## CoLa4Te2 in I4/mmm, (100)-oriented surface, 9.7 Å thick film
r2SCAN+rVV10 results
DOS within ~0.2 eV of E_F: 0.947 states/eV per atom

## Ti4W in P21/m, (010)-oriented surface, 6.9 Å thick film
rev-vdW-DF2 results
DOS within ~0.2 eV of E_F: 1.576 states/eV per atom